- WAsBr [No. 187]: rev-vdW-DF2 volume per atom 19.8 A^3/atom
- strontium bromide iodide (SrIBr) [No. 129]: PBE crystal density 4.163 g/cm³, average nearest-neighbor distance 3.341 Å, unit-cell edge length a 5.506 Å, c-axis lattice parameter 7.747 Å, avg. NN distance at the Sr site (8 neighbors) 3.368 Å
- CuHfTeSe [No. 160], under 8 GPa: PBE electronic DOS in a window of about ±0.2 eV centered on the Fermi energy 0.520 states/eV per atom, mean Fermi velocity ⟨vF⟩ 4.540 10⁵ m/s
- CdPbSeTe [No. 160], under uniaxial strain of -0.8% in the [0001] direction: LDA min. optical phonon freq. at Γ (imag. as negative) 62.01 1/cm
- cadmium tin arsenide (CdSnAs₂) [No. 39]: PET-OMAD-S (machine-learned potential) formation energy -0.07 eV/atom [observed: CdSnAs2 (I-42d): formation enthalpy -0.157 eV/atom]
- AgAu [No. 227]: LDA electronic DOS in a window of about ±0.4 eV centered on the Fermi energy 0.317 states/eV per atom
- Fe [Im-3m]: PBEsol electronic DOS in a window of about ±0.2 eV centered on the Fermi energy 0.929 states/eV per atom, mean Fermi velocity ⟨vF⟩ 4.367 10⁵ m/s, spin polarisation near the Fermi level 39.90 %, largest local spin magnetic moment μ_spin 2.036 Bohr magnetons [observed: ordered moment 2.18 μB (for Fe, spin moment, 3d plus 4s, neutron diffraction)]
- PbHf3Se8 [Cmmm]: PET-OMat-S (machine-learned potential) volume per atom 28.0 A^3/atom